Simulation summary

r2SCAN+rVV10 gives a Si dangling bond (backed by three O) near the interface of SiO2 on Si(110) (4.3 Å into the amorphous SiO2 from interface 2, total charge 0, reaction: Si-H + HCl → Si-Cl + H2) (remark: one path at one site in one model; not checked against measurements) an energy of the transition state with respect to a lone neutral passivated site and a free HCl molecule of 1.68 eV, an E_FS relative to isolated neutral passivated site + HCl(g) of -0.81 eV and a ΔE of reaction, isolated reactants to isolated products of -0.82 eV.